Computed values

At the r2SCAN level, monoclinic Ca2CuWO6 (C2/m) (lattice parameters set to Sr2CuWO6 values) shows a magnetization M of 0.10 μB/atom.
At the EAM (force field) level, MgPd5Al2 (I4/mmm) (remark: doubtful: it relaxed to a cell whose proportions differ from the given one's by over 8%) shows a lowest Γ-point phonon frequency excluding acoustic modes (imaginary reported as negative) of 79.62 cm^-1.